Simulation summary

Crystal & Symmetry & System & Functional & Remark & Result & experiment \\
\hline
gallium selenide (GaSe) & No. 139 & - & PBEsol & - & ΔE$_f$ -0.40 eV/atom & GaSe (phase not stated): formation enthalpy -35 kcal/mol (298 K, combustion calorimetry) \\
Zn$_7$Al intermetallic & No. 225 & - & HSE06 & - & density of states within about 0.2 eV of the Fermi energy 0.313 states/eV per atom & - \\
Hg$_3$AsI$_3$ & No. 6 & - & mBJ & - & m$_e$* 0.12 m0 & - \\
Pt$_3$Cu$_5$ intermetallic & No. 65 & - & r2SCAN & - & ΔE$_f$ -0.16 eV/atom & - \\
LaPdCuZn & R3m & - & WC & doubtful: it includes the strain energy of another functional's geometry & ΔE$_f$ -0.42 eV/atom & - \\
GaSbSe & No. 8 & 4 GPa & rev-vdW-DF2 & - & calculated band gap 0.63 eV & - \\
MnNb$_4$ intermetallic & No. 12 & - & PBEsol & without LO-TO splitting & highest phonon wavenumber at q = 0 (without LO–TO splitting) 243 cm-1 & - \\
niobium molybdenum lead germanide (Nb$_3$Mo$_3$PbGe) & No. 146 & +3% [0001] uniaxial strain, lateral dimensions fixed & r2SCAN & - & density of states within about 0.2 eV of the Fermi energy 0.432 states/eV per atom; strain energy E$_s$ 13.81 meV/atom; applied uniaxial stress (σ > 0 for tension) 8.357 GPa & - \\
Zr$_5$Tl intermetallic & No. 38 & - & r2SCAN-L & - & density of states within about 0.2 eV of the Fermi energy 1.180 states/eV per atom & - \\
Co$_3$Pt$_3$Cu intermetallic & No. 8 & - & HSE06 & doubtful: the run may have ended in a false, metastable or unconverged electronic or spin state & magnetic moment per atom 1.00 Bohr magnetons per atom & - \\
CrNi$_3$Al$_2$ intermetallic & No. 65 & ↑↑ spin arrangement & OFR2 & - & largest single-site spin moment (m$_{max}$) 2.710 μ_B & - \\
Mn$_2$PtNi$_9$ intermetallic & No. 123 & - & LDA (VWN) & - & density of states within about 0.4 eV of the Fermi energy 1.477 states/eV per atom; spin polarisation near the Fermi level 0.35 %; largest single-site spin moment (m$_{max}$) 2.891 μ_B & - \\